First-principles data

Formula  Symmetry  System  Method  Result
Ag₂HgSnTeS₃  Cm, #8  interstitial F (Fᵢ)  the study of a defect (r²SCAN+rVV10, against HSE06's band edges)  defect's formation energy in mid-gap, under the growth that favours it 0.73 eV; interstitial's formation energy in mid-gap, from its element -2.41 eV
cation-ordered wurtzite Zn₃WN₄  -  vanadium atom occupying a W lattice site  the study of a defect (r²SCAN, against HSE06's band edges)  defect's formation energy in mid-gap, under the growth that favours it 1.25 eV; defect's formation energy in mid-gap on its cheapest site, under the growth that favours it 1.25 eV
bismuth tin oxide Bi₁₂SnO₂₀  I23, #197  Ga atom occupying a Sn lattice site (Ga_{Sn})  the study of a defect (r²SCAN, against HSE06's band edges, with one trapped carrier's self-interaction removed)  defect's formation energy in mid-gap, under the growth that favours it -0.57 eV; defect's formation energy in mid-gap on its cheapest site, under the growth that favours it -0.57 eV
Cd2Sn2Sb3As  C2  interstitial Tl  the study of a defect (r²SCAN+rVV10, against HSE06's band edges)  defect's formation energy in mid-gap, under the growth that favours it 1.23 eV; interstitial's formation energy in mid-gap, from its element 1.11 eV
chalcopyrite BeSnP₂  -  interstitial F (Fᵢ)  the study of a defect (r²SCAN, against HSE06's band edges)  defect's formation energy in mid-gap, under the growth that favours it 2.94 eV; interstitial's formation energy in mid-gap, from its element -1.82 eV
Ba₃ScBi₃ intermetallic  Cmce, #64  Be atom occupying a Sc lattice site (Be_{Sc})  the study of a defect (r²SCAN+rVV10, against HSE06's band edges, with one trapped carrier's self-interaction removed)  defect's formation energy in mid-gap, under the growth that favours it 1.04 eV
ordered In₀.₅Ga₁.₅O₃  P1̄, #2  In vacancy (V_{In})  the study of a defect (r²SCAN, against HSE06's band edges, with one trapped carrier's self-interaction removed)  defect's formation energy in mid-gap, under the growth that favours it 5.98 eV
cubic zirconium(IV) nitride  -  interstitial Ni (Niᵢ)  the study of a defect (r²SCAN, against HSE06's band edges)  defect's formation energy in mid-gap, under the growth that favours it 4.21 eV; interstitial's formation energy in mid-gap, from its element 4.21 eV
tin tungsten oxide Sn₅W₈O₂₂  P6₃/m, #176  Ru atom occupying a W lattice site (Ru_{W})  the study of a defect (r²SCAN, against HSE06's band edges)  defect's formation energy in mid-gap, under the growth that favours it 2.91 eV
BeGeAsP  Cc, #9  Os atom occupying a Ge lattice site (Os_{Ge})  the study of a defect (r²SCAN, against HSE06's band edges)  defect's formation energy in mid-gap, under the growth that favours it 2.04 eV
K2NiF4-type dicalcium silicate  -  interstitial Mg (Mgᵢ)  the study of a defect (r²SCAN, against HSE06's band edges, with one trapped carrier's self-interaction removed)  defect's formation energy in mid-gap, under the growth that favours it 4.20 eV; interstitial's formation energy in mid-gap, from its element 3.36 eV
Na₃SbSe₃  P2₁3, #198  As atom occupying a Se lattice site (As_{Se})  the study of a defect (r²SCAN+rVV10, against HSE06's band edges)  defect's formation energy in mid-gap, under the growth that favours it 1.19 eV
ordered In₀.₈₇₅Al₀.₁₂₅As  F4̄3m, #216  Ca atom occupying an In lattice site (Ca_{In})  the study of a defect (r²SCAN+rVV10, against HSE06's band edges)  defect's formation energy in mid-gap, under the growth that favours it 1.72 eV; defect's formation energy in mid-gap on its cheapest site, under the growth that favours it 1.72 eV
strontium calcium zinc arsenide SrCaZn₂As₃  C2/m, #12  interstitial N (Nᵢ)  the study of a defect (r²SCAN, against HSE06's band edges)  defect's formation energy in mid-gap, under the growth that favours it 2.16 eV; interstitial's formation energy in mid-gap, from its element 1.13 eV
yttrium scandium oxide YSc₃O₆  P2₁/m, #11  interstitial Cu (Cuᵢ)  the study of a defect (r²SCAN, against HSE06's band edges)  defect's formation energy in mid-gap, under the growth that favours it 2.42 eV; mid-gap cost of interstitial Cu from its element 2.42 eV
Ag₂CdGeS₄  Pna2₁, #33  vanadium atom occupying a Ge lattice site  the study of a defect (r²SCAN, against HSE06's band edges)  defect's formation energy in mid-gap, under the growth that favours it 0.50 eV
delta′-SrSiO3  P21/c  interstitial P  the study of a defect (r²SCAN, against HSE06's band edges)  defect's formation energy in mid-gap, under the growth that favours it 4.39 eV; interstitial's formation energy in mid-gap, from its element 4.37 eV
BaTeS₃  Pnma, #62  Mg atom occupying a Te lattice site (Mg_{Te})  the study of a defect (r²SCAN+rVV10, against HSE06's band edges)  defect's formation energy in mid-gap, under the growth that favours it 1.51 eV; defect's formation energy in mid-gap on its cheapest site, under the growth that favours it 1.51 eV
GeAs₄Se₇  P3̄m1, #164  Ir atom occupying a Ge lattice site (Ir_{Ge})  the study of a defect (r²SCAN+rVV10, against HSE06's band edges)  defect's formation energy in mid-gap, under the growth that favours it 1.56 eV
Bi2(SeO3)3  P21/c  Sn on Bi's site  the study of a defect (r²SCAN, against HSE06's band edges)  defect's formation energy in mid-gap, under the growth that favours it 1.65 eV
ordered ZnTe₀.₇₅Se₀.₂₅  P4̄3m, #215  Ge atom occupying a Se lattice site (Ge_{Se})  the study of a defect (r²SCAN+rVV10, against HSE06's band edges)  defect's formation energy in mid-gap, under the growth that favours it 1.66 eV
ZnGaAsS  R3m, #160  Cu atom occupying a Zn lattice site (Cu_{Zn})  the study of a defect (r²SCAN, against HSE06's band edges, with one trapped carrier's self-interaction removed)  defect's formation energy in mid-gap, under the growth that favours it -0.21 eV
BaSi₄O₉  P321, #150  interstitial Li (Liᵢ)  the study of a defect (r²SCAN, against HSE06's band edges, with one trapped carrier's self-interaction removed)  defect's formation energy in mid-gap, under the growth that favours it -0.08 eV; interstitial's formation energy in mid-gap, from its element -1.50 eV
Y₃Si₆N₁₁  P4bm, #100  interstitial H (Hᵢ)  the study of a defect (r²SCAN, against HSE06's band edges)  defect's formation energy in mid-gap, under the growth that favours it 1.22 eV